GGA-PBE run on LuScSi2O7 [C2], N substituting for O (site 3 of 4), 1 in 21 (remark: doubtful: it includes the strain energy of another functional's geometry) finished: energy of substitution = 4.77 eV
optB88-vdW run on NiSiAs [F-43m], Ga atom occupying a Si lattice site (GaSi), substitution level 1/8 (remark: doubtful: it includes the strain energy of another functional's geometry) finished: energy of substitution = -0.46 eV
LAK run on Ga5Al2Sb7 [Imm2], Si substituting for Ga (site 1 of 3), 1 in 10 (remark: doubtful: it includes the strain energy of another functional's geometry) finished: energy of substitution = 1.69 eV
r²SCAN run on pyrite-type CdS2 [Pa-3], Br substituting for S, 1 in 16 finished: energy of substitution = 0.38 eV
GGA-PBE run on AlGaIn2Sb4 [P3m1], Pb atom occupying an In lattice site (PbIn) (site 1 of 2), 1 in every 8, with -2.4% equibiaxial strain parallel to (0001) in the ordered crystal's frame (remark: doubtful: it includes the strain energy of another functional's geometry) finished: energy of substitution = 0.93 eV
SevenNet-0 (machine-learned potential) run on ZnCuO2 [P3m1], N atom occupying an O lattice site (NO) (site 3 of 6), substitution level 1/18 finished: energy of substitution = 3.61 eV
PET-OMAD-S (machine-learned potential) run on AlInAs2 [R3m], Pb atom occupying an In lattice site (PbIn), biaxially strained by -1.2% in the (0001) plane ({111} in cubic notation), substituted fraction 1/7 finished: energy of substitution = 1.10 eV
MACE-MPA-0 (machine-learned potential) run on NiCoSi4 [P4/mmm], Fe atom occupying a Ni lattice site (FeNi), substitution level 1/4 finished: energy of substitution = 0.22 eV